{"compound": "a-InZnO (In:Zn = 1:3)", "system": "Zn atom (bonded to 4 O; 3.98 Å from the defect) at interstitial H (charge +1; as a hydroxyl; nearest metals Zn at 2.5 Å, Zn at 2.5 Å, Zn at 2.6 Å, Zn at 2.6 Å and Zn at 2.6 Å)", "method": "r2SCAN", "remark": "not checked against measurements; a learned potential made the glass; includes a lasting rearrangement of the glass; without the cell's charged background, about 0.2 eV higher per unit of positive charge; with the core hole its sign may differ", "initial-state Zn 1s core-level shift (CLS) from the mean Zn binding energy in the defect-free film [eV]": -0.26, "Zn 1s BE shift (initial state only, same atom, defective minus pristine) [eV]": -0.24}
{"compound": "a-InZnO (In:Zn = 1:2)", "system": "Zn atom (bonded to 5 O; 3.74 Å from the defect) at an O vacancy holding one H (charge +1; as H on metal; the missing O was bonded to 2 In and 2 Zn; nearest metals Zn at 1.9 Å, In at 2.1 Å, In at 2.3 Å, Zn at 2.9 Å and Zn at 3.5 Å)", "method": "r2SCAN", "remark": "not checked against measurements; a learned potential made the glass; without the cell's charged background, about 0.2 eV higher per unit of positive charge; with the core hole its sign may differ", "initial-state Zn 1s core-level shift (CLS) from the mean Zn binding energy in the defect-free film [eV]": -0.05, "Zn 1s BE shift (initial state only, same atom, defective minus pristine) [eV]": 0.06}
{"compound": "amorphous InGaZnO4 of low density (5.53 g/cm³)", "system": "Zn atom (bonded to 4 O; 2.77 Å from the defect) at interstitial H (charge -1; as H on metal; nearest metals Ga at 1.5 Å, Ga at 2.5 Å, Zn at 2.8 Å, Ga at 3.3 Å and Ga at 3.4 Å)", "method": "r2SCAN", "remark": "not checked against measurements; a learned potential made the glass; usually not the lowest form at this charge; includes a lasting rearrangement of the glass; without the cell's charged background, about 0.2 eV higher per unit of positive charge; with the core hole its sign may differ", "initial-state Zn 1s core-level shift (CLS) from the mean Zn binding energy in the defect-free film [eV]": -0.43, "Zn 1s BE shift (initial state only, same atom, defective minus pristine) [eV]": 0.07}
{"compound": "amorphous In-Zn oxide (In:Zn = 1:5)", "system": "Zn atom (bonded to 4 O; 3.16 Å from the defect) at an O vacancy (charge +2; the missing O was bonded to 2 In and 2 Zn; nearest metals In at 1.8 Å, Zn at 2.2 Å, Zn at 2.5 Å, In at 2.9 Å and Zn at 3.2 Å)", "method": "r2SCAN", "remark": "not checked against measurements; a learned potential made the glass; without the cell's charged background, about 0.2 eV higher per unit of positive charge; with the core hole its sign may differ", "initial-state Zn 1s core-level shift (CLS) from the mean Zn binding energy in the defect-free film [eV]": -0.41, "Zn 1s BE shift (initial state only, same atom, defective minus pristine) [eV]": 0.02}
{"compound": "amorphous In-Ga-Zn oxide (In:Ga:Zn = 1:3:2)", "system": "Zn atom (bonded to 5 O and 1 H; to 6 O without the defect; 2.12 Å from the defect) at an O vacancy holding one H (charge +1; as H on metal; the missing O was bonded to 1 Ga and 3 Zn; nearest metals Ga at 1.7 Å, Zn at 2.1 Å, Zn at 2.1 Å, Zn at 2.3 Å and Ga at 3.0 Å)", "method": "r2SCAN", "remark": "not checked against measurements; a learned potential made the glass; without the cell's charged background, about 0.2 eV higher per unit of positive charge; with the core hole its sign may differ", "initial-state Zn 1s core-level shift (CLS) from the mean Zn binding energy in the defect-free film [eV]": 0.05, "Zn 1s BE shift (initial state only, same atom, defective minus pristine) [eV]": 0.52}
{"compound": "amorphous In-Ga-Zn oxide (In:Ga:Zn = 5:1:6)", "system": "Zn atom (bonded to 4 O; 3.47 Å from the defect) at an O vacancy (charge 0; the missing O was bonded to 1 In, 1 Ga and 2 Zn; nearest metals Ga at 1.5 Å, In at 2.0 Å, Zn at 2.1 Å, Zn at 2.8 Å and Zn at 2.9 Å)", "method": "r2SCAN", "remark": "not checked against measurements; a learned potential made the glass; with the core hole its sign may differ", "initial-state Zn 1s core-level shift (CLS) from the mean Zn binding energy in the defect-free film [eV]": -0.03, "Zn 1s BE shift (initial state only, same atom, defective minus pristine) [eV]": -0.03}
{"compound": "a-In–Ga–Zn–O with cation ratio In:Ga:Zn = 1:1:4", "system": "Zn atom (bonded to 3 O; to 4 O without the defect; 2.36 Å from the defect) at an O vacancy holding one H (charge +1; as H on metal; the missing O was bonded to 4 Zn; nearest metals Zn at 1.9 Å, Zn at 2.1 Å, Zn at 2.4 Å, Zn at 2.8 Å and Zn at 2.9 Å)", "method": "r2SCAN", "remark": "not checked against measurements; a learned potential made the glass; without the cell's charged background, about 0.2 eV higher per unit of positive charge; with the core hole its sign may differ", "initial-state Zn 1s core-level shift (CLS) from the mean Zn binding energy in the defect-free film [eV]": 0.69, "Zn 1s BE shift (initial state only, same atom, defective minus pristine) [eV]": 0.66}
{"compound": "a-In–Ga–Zn–O with cation ratio In:Ga:Zn = 2:2:1", "system": "Zn atom (bonded to 4 O; 2.84 Å from the defect) at interstitial H (charge +1; as a hydroxyl; nearest metals Ga at 2.5 Å, In at 2.7 Å, Ga at 2.8 Å, Zn at 2.8 Å and In at 2.9 Å)", "method": "r2SCAN", "remark": "not checked against measurements; a learned potential made the glass; without the cell's charged background, about 0.2 eV higher per unit of positive charge; with the core hole its sign may differ", "initial-state Zn 1s core-level shift (CLS) from the mean Zn binding energy in the defect-free film [eV]": -0.45, "Zn 1s BE shift (initial state only, same atom, defective minus pristine) [eV]": 0.06}